First-principles data

crystal, symmetry, system, theory, remark, result
ZrSeS, "P6₃mc, No. 186", -, r2SCAN+rVV10, -, exfoliation energy 17.3 meV Å⁻²; per-atom exfoliation energy 70 meV per atom; ΔV_vac across the monolayer 0.08 eV; layer thickness z_max − z_min from atomic coordinates 3.01 Å
CaCN2, R-3m, "O on N's site, in the growth that favours it most", r2SCAN with HSE06 band edges, further charges may be stable, formation energy (EF = Eg/2) 2.31 eV
Ir₃Si₄(001) surface, "Pnma, No. 62", terminated by Ir over Si and IrSi, r2SCAN meta-GGA, -, outward displacement of the outermost Ir atoms relative to the slab centre -0.35 Å
Zn2GeSiN4, P21, "(001) surface, ending in N over ZnGe, from the bulk band edges", r2SCAN meta-GGA, -, ionization potential (IP) 6.5 eV
Pd₀.₂₅Rh₀.₇₅Te, "P6₃/mmc, No. 194", chemically disordered alloy, r2SCAN meta-GGA, -, mean atomic volume 20 Å3/atom
Fe2(HPO3)3, P63/m, "neutral O vacancy, site 12i at 0.16 0.73 0.58, O-rich", r2SCAN+U, -, formation energy 3.9 eV
AgNi(SO₄)₂, "R3̄, No. 148", -, r2SCAN meta-GGA, -, shortest S–O distance 1.46 Å; shortest Ni–O distance 1.96 Å; shortest Ag–O distance 2.73 Å
ZnIn₂SnSb₄(001) surface, "I4̄2m, No. 121", terminated by a half-occupied layer of In over 2 Sb, r2SCAN+rVV10, -, outward displacement of the outermost In atoms relative to the slab centre -1.36 Å